## bare Cu(111) versus methylated amorphous SiO2 (a model of SiOCH), with 2.8 Si-CH3 and 1.4 OH per nm², initial uptake of RuO4 after the inhibitor 3-hexyne (100 Pa; a layer with a one-molecule gap in each cell wherever it stays), precursor at 10 Pa
transition-state theory on r2SCAN+rVV10 (no better than guessing on published processes) results
remark: this method missed its lab check on sticking probabilities; first steps on ideal surfaces, not a film's selectivity; one patch of a glass that a learned potential made; the slab may have a lower form; this approach missed its lab check on selectivity; uptake on Cu(111) may be too high; uptake on SiOCH may be too low
log10 of the uptake selectivity for Cu(111) over SiOCH (ratio of rates) at 250 °C: 11.5
log10 of the uptake selectivity for Cu(111) over SiOCH (ratio of rates) at 350 °C: 10.2